Within HISS, Vac_Mg^0 in ordered Mg0.5Zn0.5O [P-4m2] (32-atom cell) is found to have a theoretical occupied-unoccupied gap of 1.531 eV, a net spin magnetization integrated over the cell of 2 Bohr magnetons and a largest single-site spin moment (m_max) of 0.483 Bohr magnetons. Vac_Al^0 in ordered BaGa0.5Al0.5 [R3m] (28-atom cell) was studied in HISS, where its electronic DOS in a window of about ±0.4 eV centered on the Fermi energy equals 0.691 states/eV per atom. Within r2SCAN, CoCu2Al [C2/m] is found to have a theoretical E_gap of 0.00 eV. Within HSE06, the (11-20) surface plane of BaCa2Br6 [P-31m] (11.0 Å film) is found to have a theoretical direct gap Eg,dir of 5.488 eV. The (10-10) surface of CsInBr3 [R-3] (9.4 Å film) was studied in LDA (remark: doubtful: it includes the strain energy of another functional's geometry), where its surface energy σ equals 0.24 J/m^2. A thin (001)-oriented layer of GaBr2 (about 10 Å thick, with I for the outermost Br) was studied in HSEsol, where its E_vac − E_VBM equals 6.86 eV. The (001) surface plane of La4Y4Sc [I4/mmm] (10.1 Å film) was studied in HSE06, where its electronic DOS in a window of about ±0.2 eV centered on the Fermi energy equals 1.288 states/eV per atom. Tl2SiSe3 [P-1] was studied in MACE-MPA-0 (machine-learned potential), where its ΔEf equals -0.50 eV/atom. PVS4 [P-1] was studied in HISS, where its largest single-site spin moment (m_max) equals 1.706 Bohr magnetons. Sc6Al2O [Fm-3m] was studied in HSE06, where its electronic DOS in a window of about ±0.4 eV centered on the Fermi energy equals 0.795 states/eV per atom, its G_Hill equals 51.70 GPa, its Hill Young's modulus EH equals 128.7 GPa, its C11 equals 129.0 GPa, its C12 equals 61.39 GPa and its C44 equals 68.71 GPa. A neutral Sr vacancy (9-fold site) in Sr3InO [Pmma] (30-atom cell, from the pure elements) was studied in r2SCAN+D3(BJ) (remark: doubtful: it includes the strain energy of another functional's geometry), where its defect formation enthalpy ΔHf equals 2.49 eV. The (010) surface plane of LiPrO2 [P21/c] (6.0 Å film) was studied in PBEsol, where its surface energy σ equals 0.91 J/m^2. Zr_Hf (15-fold site) in Hf3Se [Cmcm] (1 in 18) was studied in PBEsol, where its electronic DOS in a window of about ±0.4 eV centered on the Fermi energy equals 0.630 states/eV per atom. Within EAM (force field), the (100) surface plane of Mo2PtPd6 [C2/m] (11.0 Å film) is found to have a surface energy σ of 1.55 J/m^2. Within LDA, Zn substituting for Si (site 1 of 2) in coesite (SiO2) [C2/c] (1 in 8) is found to have a net spin magnetization integrated over the cell of 2 Bohr magnetons and a largest single-site spin moment (m_max) of 0.287 Bohr magnetons. A nanosheet of MoReS3Te [Pm] (5 layers) was studied in vdW-DF2 (remark: doubtful), where its vacuum work function equals 4.16 eV. Within RS-DDH, Al_Si in HfSn2SiO8 [I-4m2] (1 in 4) is found to have a theoretical largest gap near EF of 3.470 eV, a theoretical occupied-unoccupied gap of 1.224 eV, a net spin magnetization integrated over the cell of 1 Bohr magnetons and a largest single-site spin moment (m_max) of 0.223 Bohr magnetons. Within optPBE-vdW, the (100) surface plane of Ca3Al2Si2 [Immm] (10.2 Å film) is found to have a vacuum work function of 3.98 eV. N_C (site 2 of 2) in beta-Nb2C (1 in 9) was studied in r2SCAN, where its electronic DOS in a window of about ±0.4 eV centered on the Fermi energy equals 0.408 states/eV per atom. Mg2Sc2Zr [Fmmm] was studied in r2SCAN, where its length of lattice vector a equals 4.608 angstrom, its b equals 4.624 angstrom, its length of lattice vector c equals 22.04 angstrom, its crystal density equals 3.249 g cm⁻³, its mean nearest-neighbour distance equals 3.146 angstrom and its mean interatomic distance between zirconium and its 12 nearest neighbouring atoms equals 3.214 angstrom. Within r2SCAN+SOC, the (110) surface plane of TiTa2NbC4 [P4/mmm] (8.8 Å film) is found to have an electronic DOS in a window of about ±0.2 eV centered on the Fermi energy of 0.270 states/eV per atom. Within r2SCAN, the (010) surface plane of RbHg2InTe4 [I222] (4.4 Å film) is found to have a surface energy σ of 0.12 J/m^2. Within PBEsol+DMFT, N_O (2-fold site) in CdPtRh2O6 [Cmmm] (1 in 24) is found to have a max. long-lived d moment (PM state) of 0.245 Bohr magnetons and a maximum instantaneous local moment of a d shell of 1.349 Bohr magnetons. Within HSE06, I substituting for S (site 4 of 4) in 8H-ZnS [P63mc] (3.12% I) (remark: doubtful) is found to have a theoretical largest gap near EF of 2.217 eV, a net spin magnetization integrated over the cell of 0.500 Bohr magnetons and a largest single-site spin moment (m_max) of 0.041 Bohr magnetons. Measurements on undoped ZnS (8H, P63mc) find a band gap of 3.83 eV.